Computed values

Crystal, Case, Functional, Remark, Result
the reaction MoO2Br2* → MoOBr2* + O* on Mo(321) precovered with 7.2 CH3 per nm², 1.11 nm² cell, harmonic transition-state theory on optB88-vdW//rev-vdW-DF2, "the same calculation in rev-vdW-DF2 missed its lab check on clean surfaces' barriers; the layer rearranges into a higher form than its reference, and a lower one may exist; the barrier may be too high, as the path starts above the reactants' lowest state; the search may have missed a lower arrangement of the layer; may be too fast, as any rise to the separated fragments isn't counted", log10(kf/s⁻¹) at 200 °C 2.3; log10(kf/s⁻¹) at 300 °C 4.1; log10(kf/s⁻¹) at 400 °C 5.4
"dissociation of adsorbed CH3CNC(CH)CH2 into adsorbed CH2C(CH)N and CH3C on the (101) surface of θ-CuAl2, Al/Cu-terminated", -, harmonic transition-state theory on optB88-vdW//rev-vdW-DF2, the same calculation in rev-vdW-DF2 missed its lab check on barriers; the surface itself rearranges, log10(kf/s⁻¹) at 200 °C 3.6; log10(kf/s⁻¹) at 300 °C 5.1; log10(kf/s⁻¹) at 400 °C 6.2
surface reaction HI(a) → H(a) + I(a) over Si-terminated TaSi2(10-12) precovered by Si at 7.9 per nm², surface cell area 1.53 nm², harmonic transition-state theory on rev-vdW-DF2, this method missed its lab check on clean surfaces' barriers, "log10(kf/s⁻¹) at 200 °C 11.4; log10(kf/s⁻¹) at 300 °C 11.5; log10(kf/s⁻¹) at 400 °C 11.5; log10 γ at 300 °C, γ = reaction probability per gas-surface collision -0.3"
H2* splitting into 2 H* on Ru(0001) precovered with 1.9 Me-amd per nm², "1.59 nm² cell, Me-amd: N,N'-dimethylacetamidinate", harmonic transition-state theory on r²SCAN+rVV10//rev-vdW-DF2, the same calculation in rev-vdW-DF2 missed its lab check on clean surfaces' barriers, "log10(kf/s⁻¹) at 200 °C 11.4; log10(kf/s⁻¹) at 300 °C 11.7; log10(kf/s⁻¹) at 400 °C 11.9; common logarithm of the rate constant of the back reaction in s⁻¹ per site, at 300 °C and unit coverages 8.5; log10 of the reactive sticking coefficient at 300 °C, neglecting site blocking by the layer 0.0"
reaction Hf(NH2)F3* + H* → Hf(NH2)F2* + HF* on the Hf/N-terminated HfN(100) surface, -, harmonic transition-state theory on rev-vdW-DF2, "this method missed its lab check on barriers; a lower path, on which other bonds change too, may exist; freeing the products takes more than this barrier; a much lower path may exist; the saddle is mainly another motion than the bond's breaking; a reactant or product has no intact minimum", "log₁₀(k1/s⁻¹), forward step, per site with θ = 1 for each adsorbed reactant, T = 200 °C -19.7; log₁₀(k1/s⁻¹), forward step, per site with θ = 1 for each adsorbed reactant, T = 300 °C -13.7; log₁₀(k1/s⁻¹), forward step, per site with θ = 1 for each adsorbed reactant, T = 400 °C -9.6"
hydrogen transfer from adsorbed BH2OCH(CH2N(CH3)2)(CH3) to the Ni(111) surface leaving adsorbed BHOCH(CH2N(CH3)2)(CH3), -, harmonic transition-state theory on rev-vdW-DF2, "this method missed its lab check on barriers; a lower, chelated state may have been missed", log10(kf/s⁻¹) at 200 °C 13.0; log10(kf/s⁻¹) at 300 °C 13.1; log10(kf/s⁻¹) at 400 °C 13.1
reaction Al(MeCp)Cl* → Al(MeCp)* + Cl* on Al-terminated D023-ZrAl3(110), -, harmonic transition-state theory on RPBE//rev-vdW-DF2, -, "log10(kf/s⁻¹) at 200 °C 12.5; log10(kf/s⁻¹) at 300 °C 12.6; log10(kf/s⁻¹) at 400 °C 12.7; common logarithm of the rate constant of the back reaction in s⁻¹ per site, at 300 °C and unit coverages 10.3"
HCl(ads) → Cl(ads) + H(ads) on Mo3Si(110) (Si termination) with 8.9 Cl nm⁻² preadsorbed, surface cell area 1.35 nm², harmonic transition-state theory on RPBE//rev-vdW-DF2, "the layer rearranges into a higher form than its reference, and a lower one may exist", "log10(kf/s⁻¹) at 200 °C -8.9; log10(kf/s⁻¹) at 300 °C -5.4; log10(kf/s⁻¹) at 400 °C -2.9; common logarithm of the rate constant of the back reaction in s⁻¹ per site, at 300 °C and unit coverages 3.7; log10 of the reactive sticking coefficient at 300 °C, neglecting site blocking by the layer -19.6"
"adsorbed CH3CHCH → adsorbed CH2CHCH + adsorbed H on η2-CuAl(001) with Al/Cu termination, lattice axes labelled so that b < c < a", -, harmonic transition-state theory on rev-vdW-DF2, this method missed its lab check on barriers, "log10(kf/s⁻¹) at 200 °C 2.4; log10(kf/s⁻¹) at 300 °C 4.1; log10(kf/s⁻¹) at 400 °C 5.3; common logarithm of the rate constant of the back reaction in s⁻¹ per site, at 300 °C and unit coverages 3.4"
"Co(CO)3(NO)* → Co(CO)2(NO)* + CO* over CoSi(100) terminated by Co and Si, I precoverage 4.3 nm⁻²", surface cell area 1.17 nm², harmonic transition-state theory on r²SCAN+rVV10//rev-vdW-DF2, "the same calculation in rev-vdW-DF2 missed its lab check on clean surfaces' barriers; the surface itself rearranges; an adsorbed state may be short-lived; the barrier may be far too high, as the top wasn't joined to the reactant; no saddle, as the path falls straight to the products; the slab's lower magnetic state isn't used; may be too fast, as any rise to the separated fragments isn't counted", log10(kf/s⁻¹) at 200 °C 4.3; log10(kf/s⁻¹) at 300 °C 5.7; log10(kf/s⁻¹) at 400 °C 6.7
reaction Ir(MeCp)(chd)* → Ir(chd)* + (MeCp)* on Ir(111) precovered with 7.4 O per nm², "1.61 nm² cell, chd: 1,3-cyclohexadiene", harmonic transition-state theory on rev-vdW-DF2, "this method missed its lab check on clean surfaces' barriers; an adsorbed state may be short-lived; the path may rise further; only an estimate, as no saddle converged; may be too fast, as any rise to the separated fragments isn't counted", log10(kf/s⁻¹) at 200 °C 2.8; log10(kf/s⁻¹) at 300 °C 4.6; log10(kf/s⁻¹) at 400 °C 5.8
the reaction Al(CH3)* → Al* + CH3* on Al-terminated Al3Ti(110) precovered with 5.7 Al(CH3) per nm², 1.4 nm² cell, harmonic transition-state theory on rev-vdW-DF2, "this method missed its lab check on clean surfaces' barriers; the layer has a lower arrangement that the search missed; the barrier may be too high, as the path starts above the reactants' lowest state; the saddle has no imaginary mode on a rigid slab; the search may have missed a lower arrangement of the layer", log10(kf/s⁻¹) at 200 °C 5.1; log10(kf/s⁻¹) at 300 °C 6.3; log10(kf/s⁻¹) at 400 °C 7.2
"ZrBr2* + H* → ZrBr* + HBr* on the Si-terminated (021) surface of ZrSi2, indexed with axes c < a < b", -, harmonic transition-state theory on RPBE//rev-vdW-DF2, "only an estimate, as no saddle converged", "log₁₀(k1/s⁻¹), forward step, per site with θ = 1 for each adsorbed reactant, T = 200 °C -6.5; log₁₀(k1/s⁻¹), forward step, per site with θ = 1 for each adsorbed reactant, T = 300 °C -3.0; log₁₀(k1/s⁻¹), forward step, per site with θ = 1 for each adsorbed reactant, T = 400 °C -0.5; common logarithm of the rate constant of the back reaction in s⁻¹ per site, at 300 °C and unit coverages 12.9"
reaction AlH(CH3)2* → AlH(CH3)* + CH3* on Al-terminated RuAl(100) precovered with 2.5 (EtCp) per nm², surface cell area 1.61 nm², harmonic transition-state theory on RPBE//rev-vdW-DF2, "the layer rearranges into a higher form than its reference, and a lower one may exist; the barrier may be too high, as the path starts above the reactants' lowest state; the search may have missed a lower arrangement of the layer; the barrier may be too low, as DFT didn't follow the whole path; the reactant is unbound in this method, so this means little", log10(kf/s⁻¹) at 200 °C -6.7; log10(kf/s⁻¹) at 300 °C -3.2; log10(kf/s⁻¹) at 400 °C -0.8
reaction C2H6* → 2 CH3* on Mo/Si-terminated tetragonal MoSi2(110), -, harmonic transition-state theory on RPBE//rev-vdW-DF2, "the reactant is unbound in this method, so this means little", log10(kf/s⁻¹) at 200 °C -17.8; log10(kf/s⁻¹) at 300 °C -12.6; log10(kf/s⁻¹) at 400 °C -8.9
HF* → F* + H* on F-precovered Rh(111) (11.9 F atoms/nm²), surface cell area 1.01 nm², harmonic transition-state theory on RPBE//rev-vdW-DF2, "an adsorbed state may be short-lived; the barrier may be too high, as the path starts above the reactants' lowest state; a lower path, on which other bonds change too, may exist; only an estimate, as no saddle converged", log10(kf/s⁻¹) at 200 °C -16.3; log10(kf/s⁻¹) at 300 °C -11.1; log10(kf/s⁻¹) at 400 °C -7.4
MoP(PF3)2* → Mo(PF3)2* + P* on the Mo/N-terminated β-Mo2N(001) surface, -, harmonic transition-state theory on rev-vdW-DF2, this method missed its lab check on barriers; the saddle has no imaginary mode on a rigid slab, "log10(kf/s⁻¹) at 200 °C 11.6; log10(kf/s⁻¹) at 300 °C 11.8; log10(kf/s⁻¹) at 400 °C 12.0; common logarithm of the rate constant of the back reaction in s⁻¹ per site, at 300 °C and unit coverages 9.8"
"IrCl3(ads) → IrCl2(ads) + Cl(ads) on Si-terminated IrSi(011), axes b < a < c, at an Si precoverage of 7.6 nm⁻²", surface cell area 1.57 nm², harmonic transition-state theory on optB88-vdW//rev-vdW-DF2, "the same calculation in rev-vdW-DF2 missed its lab check on clean surfaces' barriers; an adsorbed state may be short-lived; it may split as it lands; no saddle, as the path falls straight to the products; may be too fast, as any rise to the separated fragments isn't counted", log10(kf/s⁻¹) at 200 °C 12.6; log10(kf/s⁻¹) at 300 °C 12.7; log10(kf/s⁻¹) at 400 °C 12.7
Co(0001): H2O2* → 2 OH*, -, harmonic transition-state theory on optB88-vdW//rev-vdW-DF2, "the same calculation in rev-vdW-DF2 missed its lab check on barriers; only an estimate, as no saddle converged", "log10(kf/s⁻¹) at 200 °C 13.0; log10(kf/s⁻¹) at 300 °C 13.1; log10(kf/s⁻¹) at 400 °C 13.1; common logarithm of the rate constant of the back reaction in s⁻¹ per site, at 300 °C and unit coverages -20.8; log10 γ at 300 °C, γ = reaction probability per gas-surface collision 0.0"
the reaction Hf(CH3O)* → Hf* + CH3O* on Si-terminated HfSi(210) (axes b < c < a), -, harmonic transition-state theory on r²SCAN+rVV10//rev-vdW-DF2, the same calculation in rev-vdW-DF2 missed its lab check on barriers; the saddle has no imaginary mode on a rigid slab, "log10(kf/s⁻¹) at 200 °C -3.8; log10(kf/s⁻¹) at 300 °C -0.8; log10(kf/s⁻¹) at 400 °C 1.2; common logarithm of the rate constant of the back reaction in s⁻¹ per site, at 300 °C and unit coverages 8.5"
reaction cyclo[CH2CH2CH2CHCHCH]* → chd* + H* on Si/Ti-terminated Ti5Si3(0001), "chd: 1,3-cyclohexadiene", harmonic transition-state theory on optB88-vdW//rev-vdW-DF2, the same calculation in rev-vdW-DF2 missed its lab check on barriers; the program warned about an electronic state, "log10(kf/s⁻¹) at 200 °C 6.5; log10(kf/s⁻¹) at 300 °C 7.6; log10(kf/s⁻¹) at 400 °C 8.3; common logarithm of the rate constant of the back reaction in s⁻¹ per site, at 300 °C and unit coverages -1.8"
Co(CO)3(NO)* dissociation to Co(CO)3* and NO* on the Si-terminated CoSi2(111) surface at a precoverage of 5.4 I nm⁻², surface cell area 1.12 nm², harmonic transition-state theory on RPBE//rev-vdW-DF2, "only an estimate, as no saddle converged; may be too fast, as any rise to the separated fragments isn't counted; the reactant is unbound in this method, so this means little", log10(kf/s⁻¹) at 200 °C -13.4; log10(kf/s⁻¹) at 300 °C -9.1; log10(kf/s⁻¹) at 400 °C -6.0
the reaction SiH3N(CH3)2* → N(CH3)2* + SiH3* on Si-terminated NbSi2(10-12) precovered with 9.1 Cl per nm², 1.53 nm² cell, harmonic transition-state theory on optB88-vdW//rev-vdW-DF2, "the same calculation in rev-vdW-DF2 missed its lab check on clean surfaces' barriers; the surface itself rearranges; an adsorbed state may be short-lived; the layer has a lower arrangement that the search missed; the layer rearranges into a higher form than its reference, and a lower one may exist; the search may have missed a lower arrangement of the layer; may include a further rebuilding of the surface; may be too fast, as any rise to the separated fragments isn't counted", log10(kf/s⁻¹) at 200 °C -5.5; log10(kf/s⁻¹) at 300 °C -2.9; log10(kf/s⁻¹) at 400 °C -1.0
the reaction CH3CCH2* → CH3CCH* + H* on Al-terminated NiAl(100), -, harmonic transition-state theory on rev-vdW-DF2, this method missed its lab check on barriers, "log10(kf/s⁻¹) at 200 °C 8.5; log10(kf/s⁻¹) at 300 °C 9.3; log10(kf/s⁻¹) at 400 °C 9.8; common logarithm of the rate constant of the back reaction in s⁻¹ per site, at 300 °C and unit coverages 5.4"
the reaction Ru(CO)4* → Ru(CO)3* + CO* on Ru/Si-terminated CsCl-type RuSi(110) precovered with 4.1 CO per nm², 0.97 nm² cell, harmonic transition-state theory on RPBE//rev-vdW-DF2, "it may split as it lands; the barrier may be too high, as the path starts above the reactants' lowest state; the saddle has no imaginary mode on a rigid slab; may be too fast, as any rise to the separated fragments isn't counted", log10(kf/s⁻¹) at 200 °C 9.5; log10(kf/s⁻¹) at 300 °C 10.0; log10(kf/s⁻¹) at 400 °C 10.3
H elimination from adsorbed SiH3CH3 to adsorbed SiH2CH3 on Si-terminated PtSi(011) (lattice axes b < a < c) carrying 17.7 Pt/nm², surface cell area 1.58 nm², harmonic transition-state theory on r²SCAN+rVV10//rev-vdW-DF2, the same calculation in rev-vdW-DF2 missed its lab check on clean surfaces' barriers; an adsorbed state may be short-lived; it may split as it lands; no saddle was found on the path, log10(kf/s⁻¹) at 200 °C 12.8; log10(kf/s⁻¹) at 300 °C 13.0; log10(kf/s⁻¹) at 400 °C 13.0
reaction Al(iPr-amd)I* → Al(iPr-amd)* + I* on Al-terminated Ni2Al3(10-11), "iPr-amd: N,N'-diisopropylacetamidinate", harmonic transition-state theory on r²SCAN+rVV10//rev-vdW-DF2, the same calculation in rev-vdW-DF2 missed its lab check on barriers, "log10(kf/s⁻¹) at 200 °C 8.9; log10(kf/s⁻¹) at 300 °C 10.1; log10(kf/s⁻¹) at 400 °C 11.0; common logarithm of the rate constant of the back reaction in s⁻¹ per site, at 300 °C and unit coverages 10.0"
the reaction Sc(Me-amd)Cp2* → Sc(Me-amd)(Cp)* + (Cp)* on Al/Sc-terminated Al3Sc(111) precovered with 3.4 C2H5 per nm², "2.03 nm² cell, Me-amd: N,N'-dimethylacetamidinate", harmonic transition-state theory on rev-vdW-DF2, "this method missed its lab check on clean surfaces' barriers; may be too fast, as any rise to the separated fragments isn't counted", log10(kf/s⁻¹) at 200 °C 0.1; log10(kf/s⁻¹) at 300 °C 2.1; log10(kf/s⁻¹) at 400 °C 3.5
decomposition of WF6* to WF5* + F* over silicon-terminated tetragonal WSi2(112) with preadsorbed iodine (4.8 atoms/nm²), surface cell area 1.24 nm², harmonic transition-state theory on r²SCAN+rVV10//rev-vdW-DF2, "the same calculation in rev-vdW-DF2 missed its lab check on clean surfaces' barriers; the surface itself rearranges; the layer rearranges into a higher form than its reference, and a lower one may exist; the barrier may be far too high, as the top wasn't joined to the reactant; no saddle, as the path falls straight to the products; may be too fast, as any rise to the separated fragments isn't counted", "log10(kf/s⁻¹) at 200 °C 5.0; log10(kf/s⁻¹) at 300 °C 6.2; log10(kf/s⁻¹) at 400 °C 7.0; log10 of the reactive sticking coefficient at 300 °C, neglecting site blocking by the layer -7.1"